According to HSE06, BaNb$_{7}$O$_{9}$ (space group P4/mmm, No. 123) has an electronic DOS in a window of about ±0.4 eV centered on the Fermi energy of 0.153 states/eV per atom.
According to PBEsol, Al at the Si position (next to 2 C) in SnSi$_{4}$C$_{2}$Ge$_{3}$ (space group Cm, No. 8) (substitution level 1/12) has an electronic DOS in a window of about ±0.4 eV centered on the Fermi energy of 0.155 states/eV per atom.
According to HSEsol, As at the Ge position (4-fold site) in ZrCuGe$_{2}$ (space group P4/nmm, No. 129) (substitution level 1/16) has an electronic DOS in a window of about ±0.4 eV centered on the Fermi energy of 0.258 states/eV per atom.
According to r²SCAN, Co substituting for Fe in Ru2FeAl (space group R-3m) (1 in 8) has an electronic DOS in a window of about ±0.4 eV centered on the Fermi energy of 0.597 states/eV per atom, a spin polarisation of the electronic states near the Fermi level of -11.92 %, a net spin magnetic moment per cell of 0.160 μ_B and a largest single-site spin moment (m$_{max}$) of 3.077 μ_B.
At the PBEsol level, Hg substituting for Al (3-fold site) in IrAl3 (space group P63/mmc) (4.17% Hg) shows an electronic DOS in a window of about ±0.4 eV centered on the Fermi energy of 0.220 states/eV per atom.
According to LDA, a neutral Ti antisite on the Pd site in Ti$_{2}$PdN (space group R$\bar{3}$m, No. 166) (28-atom supercell) (remark: doubtful: the average over energy may be far from the value at the Fermi level itself, and can even change the other way) has an electronic DOS in a window of about ±0.4 eV centered on the Fermi energy of 0.729 states/eV per atom.
According to PBEsol, ZrTiVN$_{3}$ (space group P3m1, No. 156) (remark: doubtful: the cell's symmetry or starting geometry may have kept it from a lower structure) has an electronic DOS in a window of about ±0.4 eV centered on the Fermi energy of 0.540 states/eV per atom.
At the r²SCAN level, a neutral In vacancy (4-fold site) in Ni$_{3}$In$_{7}$ (space group Im$\bar{3}$m, No. 229) (40-atom supercell) shows an electronic DOS in a window of about ±0.4 eV centered on the Fermi energy of 0.360 states/eV per atom.
According to HSEsol, a neutral Ni antisite on the As site in YNi$_{4}$As$_{2}$ (space group P4$_{2}$/mnm, No. 136) (28-atom supercell) has an electronic DOS in a window of about ±0.4 eV centered on the Fermi energy of 0.499 states/eV per atom.
At the r2SCAN+D3(BJ) level, N at the S position (site 5 of 5) in Zr$_{4}$S$_{5}$SeTe$_{2}$ (space group Pm, No. 6) (substitution level 1/15) shows an electronic DOS in a window of about ±0.4 eV centered on the Fermi energy of 0.133 states/eV per atom.
At the r2SCAN+SOC level, La at the W position in δ-tungsten mononitride (substitution level 1/18) shows an electronic DOS in a window of about ±0.4 eV centered on the Fermi energy of 0.248 states/eV per atom.
At the HSE06 level, Sb at the P position in SrRhPF (space group P4/nmm, No. 129) (substitution level 1/8) shows an electronic DOS in a window of about ±0.4 eV centered on the Fermi energy of 0.329 states/eV per atom.
At the LDA level, neutral interstitial C in RhCu$_{7}$ (space group Fm$\bar{3}$m, No. 225) (32-atom supercell) shows an electronic DOS in a window of about ±0.4 eV centered on the Fermi energy of 0.391 states/eV per atom.
At the vdW-DF-C09 level, Mn at the Ti position in 1T-titanium diselenide (substitution level 1/9) shows an electronic DOS in a window of about ±0.4 eV centered on the Fermi energy of 0.362 states/eV per atom, a spin polarisation of the electronic states near the Fermi level of 0.28 %, a net spin magnetic moment per cell of 2.902 μ_B and a largest single-site spin moment (m$_{max}$) of 2.971 μ_B.
According to r²SCAN, a neutral Si vacancy (site 2 of 3) in NbTi2Si3C6 (space group P3m1) (48-atom cell) has an electronic DOS in a window of about ±0.4 eV centered on the Fermi energy of 0.125 states/eV per atom.
At the r²SCAN level, Fe substituting for Co in MgTl2CoF6 (space group Fm-3m) (1 in 4) shows an electronic DOS in a window of about ±0.4 eV centered on the Fermi energy of 0.207 states/eV per atom, a spin polarisation of the electronic states near the Fermi level of -100 %, a net spin magnetic moment per cell of 13 μ_B and a largest single-site spin moment (m$_{max}$) of 3.810 μ_B.
At the optB88-vdW level, PtPd4Bi (space group C2/m) shows an electronic DOS in a window of about ±0.4 eV centered on the Fermi energy of 0.787 states/eV per atom.
At the r²SCAN level, HoMn$_{2}$Si$_{2}$ (space group I4/mmm, No. 139) shows an electronic DOS in a window of about ±0.4 eV centered on the Fermi energy of 0.694 states/eV per atom, a spin polarisation of the electronic states near the Fermi level of -40.98 % and a largest single-site spin moment (m$_{max}$) of 3.880 μ_B.
According to HSE12s, a neutral H interstitial in In5AlN2As4 (space group P3m1) (36-atom cell) has an electronic DOS in a window of about ±0.4 eV centered on the Fermi energy of 0.079 states/eV per atom.
At the WC level, In at the Zn position in SrZn$_{2}$ (space group P6/mmm, No. 191) (substitution level 1/24) shows an electronic DOS in a window of about ±0.4 eV centered on the Fermi energy of 0.674 states/eV per atom.
At the r2SCAN-L level, a neutral Ta vacancy (next to 2 Mo, 6 Ta and 6 W) in Ta$_{5}$W$_{5}$Mo$_{2}$ (space group C2/m, No. 12) (36-atom supercell) shows an electronic DOS in a window of about ±0.4 eV centered on the Fermi energy of 0.659 states/eV per atom.
At the HSE06 level, Al at the Sn position in Au$_{7}$AgSn$_{2}$Sb$_{2}$ (space group C2/m, No. 12) (substitution level 1/8) shows an electronic DOS in a window of about ±0.4 eV centered on the Fermi energy of 0.307 states/eV per atom.
At the r2SCAN+rVV10 level, cubic niobium monocarbide shows an electronic DOS in a window of about ±0.4 eV centered on the Fermi energy of 0.350 states/eV per atom.
At the r2SCAN+D3(BJ) level, a neutral N vacancy (site 2 of 3) in Ga$_{6}$N$_{3}$P$_{2}$As (space group Pm, No. 6) (24-atom supercell) shows an electronic DOS in a window of about ±0.4 eV centered on the Fermi energy of 0.110 states/eV per atom.
At the HSE06 level, a neutral Au antisite on the Bi site in Au$_{2}$Ag$_{2}$SnBi (space group I4mm, No. 107) (30-atom supercell) shows an electronic DOS in a window of about ±0.4 eV centered on the Fermi energy of 0.306 states/eV per atom.
According to HSE06, a neutral Os antisite on the Y site in YOs$_{3}$B$_{2}$ (space group P6/mmm, No. 191) (36-atom supercell) has an electronic DOS in a window of about ±0.4 eV centered on the Fermi energy of 0.419 states/eV per atom.
At the BEEF-vdW level, V$_{2}$MnNi$_{3}$Ga$_{2}$ (space group Pn$\bar{3}$m, No. 224) shows an electronic DOS in a window of about ±0.4 eV centered on the Fermi energy of 0.932 states/eV per atom.
According to HSE06, La$_{2}$Ni$_{3}$IrSn$_{4}$ (space group P$\bar{4}$m2, No. 115) has an electronic DOS in a window of about ±0.4 eV centered on the Fermi energy of 0.495 states/eV per atom.
At the TPSS level, Li at the Ge position in Ti$_{5}$Ge$_{3}$ (space group P6$_{3}$/mcm, No. 193) (doped with 16.7% lithium) shows an electronic DOS in a window of about ±0.4 eV centered on the Fermi energy of 0.904 states/eV per atom.
At the HSE06 level, Mg at the Na position (site 1 of 2) in Na$_{2}$AgPbCl$_{6}$ (space group R3, No. 146) (substitution level 1/8) shows an electronic DOS in a window of about ±0.4 eV centered on the Fermi energy of 0.223 states/eV per atom.
According to PBEsol, Sc at the Ta position (site 2 of 3) in ZrTaC$_{2}$ (space group P3m1, No. 156) (substitution level 1/9) has an electronic DOS in a window of about ±0.4 eV centered on the Fermi energy of 0.257 states/eV per atom.
According to HSE06, MgRh$_{2}$Si (space group Fm$\bar{3}$m, No. 225) (remark: doubtful) has an electronic DOS in a window of about ±0.4 eV centered on the Fermi energy of 0.219 states/eV per atom.